Computed values

compound & space group & case & functional & remark & result \\
\hline
diamond cubic Si & Fd-3m, #227 & $\mathrm{S_{Si}}$-$\mathrm{Se_{Si}}$ associate, charge +2, atom: S with 3 Si at 2.28 to 2.29 Å, part of the defect & PBEsol ΔSCF on r2SCAN geometries & such values missed their lab check, which had only other elements; one k-point can split like atoms by about 0.3 eV; less sure, as charge may have moved towards the hole & S 2p XPS chemical shift vs. S on the Si site (q = 0) 0.49 eV \\
molybdenite (MoS$_2$) & P6$_3$/mmc, #194 & $\mathrm{O_{S}}$-$\mathrm{V_{Mo}}$ associate, 2H polytype, at the measured lattice, charge -2, atom: S with 1 S at 2.04 Å and 2 Mo at 2.40 to 2.42 Å, 1.7 Å from the defect & PBEsol ΔSCF on r2SCAN geometries & such values missed their lab check, which had only other elements & ΔE$_B$(S 2p) relative to the perfect crystal 0.32 eV \\
β-Ga$_2$O$_3$ & - & $\mathrm{S_{O}}$, charge +2, on the O site with 3 Ga at 1.84 to 1.94 Å, atom: S with 1 O at 1.69 Å and 3 Ga at 2.25 to 2.68 Å, part of the defect & HSE06 ΔSCF on r2SCAN geometries & such values missed their lab check, which had only other elements & S 2p XPS chemical shift vs. S on the O site (q = 0) 3.11 eV \\
tungstenite (WS$_2$) & P6$_3$/mmc, #194 & $\mathrm{C_{S}}$-$\mathrm{V_{W}}$ associate, 2H polytype, at the measured lattice, charge -2, atom: S with 1 C at 1.79 Å and 2 W at 2.42 to 2.43 Å, 1.8 Å from the defect & PBEsol ΔSCF on r2SCAN geometries & such values missed their lab check, which had only other elements & ΔE$_B$(S 2p) relative to the perfect crystal -0.17 eV \\
monoclinic HfO$_2$ & P2$_1$/c, #14 & $\mathrm{N_{O}}$-$\mathrm{S_{O}}$ associate, charge +1, on the O site with 3 Hf at 2.04 to 2.14 Å, atom: S with 1 N at 1.72 Å and 5 Hf at 2.42 to 3.27 Å, part of the defect & HSE06 ΔSCF on r2SCAN geometries & such values missed their lab check, which had only other elements & S 2p XPS chemical shift vs. S on the O site (q = 0) 2.14 eV \\
amorphous SiO$_2$ on single-layer MoS$_2$ & - & S atom (bonded to 3 Mo at 2.39 Å; 2.8 Å from the defect's centre; 1.5 Å into the monolayer MoS2 from the interface) at an O dangling bond (backed by one Si) (charge -1; 0.7 Å into the amorphous SiO2 from the interface) in a stack & PBEsol ΔSCF on HSE06+D3(BJ) geometries & atoms' shifts narrowly missed their lab check; one small model of the interface & core-level S 2p binding-energy shift (relative to the mean line inside the monolayer MoS2 without the defect) -0.46 eV; initial-state part of the S 2p shift (relative to the mean line inside the monolayer MoS2 without the defect) -0.45 eV; final-state (screening) part of the S 2p shift (relative to the mean line inside the monolayer MoS2 without the defect) -0.01 eV \\
α-quartz SiO$_2$ & - & $\mathrm{Al_{Si}}$-$\mathrm{S_{O}}$ associate, charge +1, atom: S with 1 O at 1.79 Å and 1 Si at 2.18 Å, part of the defect & HSE06 ΔSCF on r2SCAN geometries & such values missed their lab check, which had only other elements & S 2p XPS chemical shift vs. S on the O site (q = 0) 2.96 eV \\